ωB97M-V//ωB97X-D3(BJ) run on the gas-phase abstraction Mo(PhEt)2 + OH → Mo(cyclo[C(CH2CH2)CHCHCHCHCH])(PhEt) + H2O, PhEt: ethylbenzene (remark: this method missed its lab check on transition metals' reaction enthalpies) finished: reaction enthalpy at 298 K = -66.1 kJ/mol, Gibbs energy of reaction at 100 °C and 1 bar = -73.8 kJ/mol, Gibbs energy of reaction at 200 °C and 1 bar = -76.3 kJ/mol, Gibbs energy of reaction at 300 °C and 1 bar = -79.0 kJ/mol, Gibbs energy of reaction at 400 °C and 1 bar = -81.8 kJ/mol